First-principles data

r2SCAN hyperfine tensor gives the negatively charged NV center in diamond at a strain of (+1%, +1%, +1%) an anisotropic HFCC b of ¹³C at C1 of 28.7 MHz.
r2SCAN hyperfine tensor gives the NV defect in the −1 charge state in zinc-blende SiC with tin in the side position and germanium in the back position at a strain of (+2%, +2%, 0%) an anisotropic HFCC b of ¹³C at C1 of 21.1 MHz.